Within r²SCAN with HSE06 band edges, AlN (0001) with a TaRu overlayer (remark: this method failed its lab check) is found to have an electron barrier of 2.78 eV and a hole barrier of 2.82 eV. Within r²SCAN+rVV10 with HSE06 band edges, a cubic LuNiSb (110)/cubic HfO2 (110) stack is found to have a valence offset (film less substrate) of 4.55 eV and a conduction offset (film less substrate) of -0.53 eV.